With a collision-limit estimate on ωB97M(2)//PBE0-D3(BJ), we obtain for the gas-phase reaction Sn(NEt2)2 → Sn(NEt2) + NEt2 (remark: not checked against measurements) a log10 of the upper limit to the high-pressure-limit rate constant (s⁻¹) at 200 °C of -7.4, a log10 of the upper limit to the high-pressure-limit rate constant (s⁻¹) at 300 °C of -2.6 and a log10 of the upper limit to the high-pressure-limit rate constant (s⁻¹) at 400 °C of 0.8.
Calculations on an ordered monolayer of the phosphonic acid C8H19O3P (R-PO(OH)2 → RPO3* + H2, R = octyl) on unmodified copper (111) with BEEF-vdW on rev-vdW-DF2 geometries (remark: not checked against measurements; a small difference, which magnifies errors) yield a reaction energy ΔE_r per molecule inserted into the monolayer (from 3.64 to 4.55 molecules/nm², negative if downhill) of -2.1 eV.